First-principles data

## C6H15ClN2S (#2)
HSE results
calculated bandgap: 4.46 eV

## Ag8GeTe6 (#1)
r2SCAN+rVV10 results
calculated E_g^dir (with SOC): 0.30 eV
measured: Ag8GeTe6 (F-43m): optical gap 0.47 eV (295 K, absorption edge)

## SrCo2Si (#166)
r²SCAN results
3d orbital population per Co atom (occupied states): 7.9
band center ε_3d − E_F of occupied Co states: -2.56 eV
3p orbital population per Si atom (occupied states): 3.6
band center ε_3p − E_F of occupied Si states: -3.32 eV

## LiTlZnTe2 (#12)
r2SCAN+rVV10 shifted to the HSE06 gap results
refractive index n_a at 589 nm: 3.22
n (E ∥ b, λ = 589 nm): 3.46
refractive index at 589 nm normal to the ab plane: 3.63

## Y8P4Se3S (#166)
r²SCAN results
nearest-neighbour Y–P distance: 2.77 Å
nearest-neighbour Y–S distance: 2.90 Å
nearest-neighbour Y–Se distance: 2.93 Å

## BiFeOTe2 (P1)
r²SCAN results
6s orbital population per Bi atom (occupied states): 1.8
band center ε_6s − E_F of occupied Bi states: -10.76 eV
6p orbital population per Bi atom (occupied states): 1.9
band center ε_6p − E_F of occupied Bi states: -4.32 eV
3d orbital population per Fe atom (occupied states): 6.4
band center ε_3d − E_F of occupied Fe states: -3.20 eV

## LaZrFe2Ge2C (#8)
r²SCAN results
orbital-resolved DOS at E_F for C 2p (eV⁻¹ per C atom): 0.12

## ZrTiMoPt (#216)
r²SCAN results
volume-normalised absorption cross-section of a small spherical particle in water over 400–700 nm: 9.0 μm²/μm³
volume-normalised absorption cross-section of a small spherical particle in water over 700–1350 nm: 3.4 μm²/μm³

## SrY5In6 (#71)
r²SCAN results
average volume per atom: 27.4 Å³/atom

## AgAu4Zn15 (P4/mmm)
r²SCAN results
Im ε_inter at ħω = 3 eV: 6.4
Im ε_inter at ħω = 5 eV: 2.9

## Sr4O3F2 (C2/m)
r²SCAN results
K/μ: 2.13
longitudinal sound velocity: 5.09 km s⁻¹
v_t: 2.74 km s⁻¹
average sound velocity: 3.05 km s⁻¹
Θ_D: 341 K
glass limit of κ_lat: 0.83 W/m-K

## MgCdTe2 (I-42d)
r2SCAN+rVV10 results
energy spacing of the two uppermost valence bands: 0.00 eV